Calculations on rock salt NaBr in Fm-3m, No. 225 (-3.6% biaxial strain in the (001) plane) with PBE+D3(BJ) yield a mean electron effective mass of 0.31 electron masses.